Task: estimate the r2SCAN result for ZrPdAu [Pnma, no. 62].
Answer: E_form -0.79 eV per atom

Q: What does r²SCAN+U give for Ba4La2Fe3GaO12F2 [P4mm, no. 99]?
A: The E_form is -2.87 eV per atom.

Q: What does r²SCANh give for TiTa2AsP6O24 [R3, no. 146]?
A: The E_form is -2.54 eV per atom.

Q: What does HSE06 give for LiCuZnAl2Se2S3 [C222_1, no. 20]?
A: The E_form is -1.09 eV per atom.